Computed values

## GaAl3N3As (#8)
DFT-r2SCAN results
density of states within about 0.2 eV of the Fermi level: 0.071 states/eV per atom

## Dy2CuAu (#225), +1.5% [110]/[001] shear strain
WC results
density of states within about 0.2 eV of the Fermi level: 8.233 states/eV per atom
mean Fermi velocity: 0.403 10⁵ m/s
spin polarisation near the Fermi level: -93.59 %
largest spin moment on one atom: 4.700 μB

## VW2C2N (#38)
DFT-HSE06 results
density of states within about 0.2 eV of the Fermi level: 0.069 states/eV per atom

## Ti3InZn2 (#123)
DFT-HSE06 results
density of states within about 0.2 eV of the Fermi level: 0.755 states/eV per atom